formula; system; theory; remark; result
second transition state in the aqueous cleavage of the Sb-O bond of Sb(OH)2-OSb(OH)2 (a cluster model of the native oxide of a III-V compound of Sb) by water; "3 further explicit waters, in pure water, associative path; at this point: H transfer"; B3LYP-D4/C-PCM; -; "interatomic distance r(Sb-O) for the bond to the departing group 2.177 angstrom; magnitude of the imaginary wavenumber 751 cm⁻¹"
an antiparallel bilayer of WSe2 in AbA CbC stacking; sites lettered from the bottom, anions in capitals; r2SCAN+rVV10; -; "vertical distance between the nearest atomic planes of adjacent layers 3.381 angstrom; interlayer shear mode (SM) frequency for rigid layers 9.7 cm⁻¹; rigid-layer compressional mode frequency 22.7 cm⁻¹"
Ru substituting for one Si atom at a depth of 0.5 Å in Si-terminated tetragonal MoSi₂(112); -; rev-vdW-DF2; "this method missed its lab check on pure metals; metastable, as a structure with a displaced host atom lies lower"; "ΔE_sub (Ru from Ru(s), Si to Si(s)) 0.95 eV; energy change on moving the impurity to this site from an equivalent site 4.4 Å below the surface -1.58 eV"
α-germanium monotelluride; strontium on the germanium site, μ_i = μ_i(pure element) for every species; hybrid DFT (HSE06); not checked against measurements; "ΔH_f (E_F = E_VBM + E_g/2) -2.88 eV; lowest-formation-energy charge state at midgap 0.00 e; E_f(q = 0, E_F = E_VBM) -2.88 eV"
Ce-substituted Pca2₁ ZrO₂, 6.25% of cation sites; (111)-oriented film, ε = -2% (biaxial), one Zr₃₀Ce₂O₆₄ special quasirandom structure, monodomain, x1 along the long cell axis, x3 along P referenced to fluorite; DFT (r2SCAN); not checked against measurements; "second-order elastic constant C11 389 GPa; second-order elastic constant C22 395 GPa; second-order elastic constant C33 382 GPa; second-order elastic constant C23 137 GPa; second-order elastic constant C13 128 GPa; second-order elastic constant C12 162 GPa"
amorphous InGaZnO₄ quenched at 3 K/ps; "H atom (neighbours In at 1.79 Å (which has 3 O), Ga at 1.95 Å (4 O); nearest O at 2.27 and 2.58 Å) at an O vacancy holding one H (charge -1; as H on metal; the missing O was bonded to 3 In; nearest metals In at 1.9 Å, In at 1.9 Å, In at 2.0 Å, Zn at 2.9 Å and Ga at 3.5 Å)"; HSE06 on r2SCAN geometries; "such values missed their lab check, which had only other elements; a learned potential made the glass; metals trap two of the electrons, and in HSE06 such forms are almost never as stable as charge +1; includes a lasting rearrangement of the glass"; "nuclear quadrupole coupling constant C_Q of ²H 0.052 MHz; quadrupolar asymmetry parameter η_Q 0.36"
4-layer WS₂ slab with the stacking sequence AbA BcB CbC BcB; stacking listed bottom to top, anions in uppercase; HSE06-D3(BJ) on r2SCAN+rVV10 geometries; not checked against measurements; "electrostatic potential of the top vacuum region relative to the bottom one -48.6 mV; vertical electric polarisation P_2D (upwards taken as positive) -0.430 pC/m"
amorphous SiO2 with 4.1 OH per nm²; "band of the Si-O stretch of OH bonded to Si (mixed with the motion of the slab's own bonds; one mode per cell) at the reacting site after the step O-H* + SiPh(OMe)3 → O-SiPh(OMe)2* + MeOH, 1.5 nm² cell"; r2SCAN+rVV10; "such values missed their lab check in r2SCAN+rVV10; one small patch, and a learned potential made the glass; the product may have lower forms"; "harmonic vibrational frequency 967 cm⁻¹; harmonic wavenumber ν̃ of the deuterated analogue (D instead of H) 979 cm⁻¹"
gaseous Ni(O)H; name: hydridooxonickel; ωB97M-V//ωB97X-D3(BJ); a ground state's spin is unsure; "cation energy change on optimisation from the neutral molecule's geometry (cation isomerises) -4.66 eV; anion relaxation energy (E_relaxed − E_neutral geometry) -0.13 eV"
Ga-substituted wurtzite Al₀.₆₇Sc₀.₃₃N (16.7% cation-site substitution); 0 GPa, Al₂₄Sc₁₆Ga₈N₄₈ quasirandom supercell, single configuration, one polar domain; DFT-LDA; not checked against measurements; "piezoelectric stress coefficient e33 2.59 C/m²; piezoelectric stress coefficient e31 -0.77 C/m²; piezoelectric stress coefficient e15 -0.27 C/m²; piezoelectric stress constant e31,f of a clamped thin film -2.55 C/m²"
the reaction Ru(CH2CHCHCH2)(PhEt)* → Ru(CH2CHCCH2)(PhEt)* + H* on Ru(10-15); PhEt: ethylbenzene; RPBE//rev-vdW-DF2; -; "forward barrier E_a,fwd, referenced to the adsorbed reactant 0.76 eV; apparent activation barrier, referenced to the gas-phase reactant -1.00 eV"
S + Sc system (two neutral atoms in free space); lowest-energy state found, with respect to the isolated atoms; scalar-relativistic PBE0; not checked against measurements; "interaction energy at a separation of 0.45 Å 1017.4 eV; interaction energy at a separation of 0.5 Å 765.0 eV; interaction energy at a separation of 0.6 Å 462.9 eV; interaction energy at a separation of 0.7 Å 299.8 eV; interaction energy at a separation of 0.8 Å 193.1 eV; interaction energy at a separation of 0.9 Å 120.1 eV"